First-principles data

With r2SCAN, we obtain for an iron-for-cobalt substitution (Fe_Co) in NiCoZr2Sb2 (Fdd2) (1 of 4 replaced) a lattice parameter a of 8.614 Å, a unit cell dimension b of 8.616 Å, a unit cell dimension c of 12.17 Å, an avg. dopant–NN distance (8 neighbors) of 2.619 Å and a lattice volume change on a per-atom basis of -0.007 %. With r2SCAN+rVV10, we obtain for CdPb3SSe3 (Imm2) a lattice parameter a of 4.102 Å, a unit cell dimension b of 8.550 Å, a unit cell dimension c of 12.26 Å, a ρ of 7.746 g/cc, a mean NN distance of 2.774 Å and an average interlayer spacing of 6.130 Å. With r2SCAN, we obtain for CuAuCa2 (P4/mmm) a lattice parameter a of 5.037 Å and a unit cell dimension c of 3.592 Å. Calculations on a silver-for-zirconium substitution (Ag_Zr) in K2NiF4-type ZrBa2O4 (1 of 5 replaced) with r2SCAN yield a lattice parameter a of 4.194 Å, a unit cell dimension c of 13.37 Å, an avg. dopant–NN distance (6 neighbors) of 2.101 Å and a lattice volume change on a per-atom basis of -0.838 %.